DFT results

r²SCAN gives ScAl₃ (Pm3̄m) (L1_2 structure, equibiaxial tension in the (111) plane with equal in-plane strains, free along the normal) a length of the most stretched Al–Al bond at 0% biaxial strain of 2.887 angstrom, a length of the most stretched Al–Al bond at 0.8% biaxial strain of 2.910 angstrom, a length of the most stretched Al–Al bond at 2% biaxial strain of 2.945 angstrom, a length of the most stretched Al–Al bond at 4% biaxial strain of 3.002 angstrom, a length of the most stretched Al–Al bond at 6% biaxial strain of 3.060 angstrom and a length of the most stretched Al–Al bond at 8% biaxial strain of 3.118 angstrom.

r²SCAN gives AlTi₂N (P6₃/mmc) (MAX phase, tensile loading along [21̄1̄0] under uniaxial-stress conditions) (remark: past the first instability in r2SCAN) a separation of the neighboring aluminum atoms pulled apart most under tensile loading to 20% strain of 3.571 angstrom, a separation of the neighboring aluminum atoms pulled apart most under tensile loading to 22.5% strain of 3.646 angstrom, a separation of the neighboring aluminum atoms pulled apart most under tensile loading to 25% strain of 3.720 angstrom and a separation of the neighboring aluminum atoms pulled apart most under tensile loading to 26.2% strain of 3.757 angstrom.

r²SCAN gives CuAl2 (I4/mcm) (C16 structure, in shear on (110) along [001], other stresses relaxed) (remark: past the first instability in r2SCAN) an interatomic distance of the Al-Al neighbours stretched most by the load at 24.5% strain in shear of 3.107 angstrom.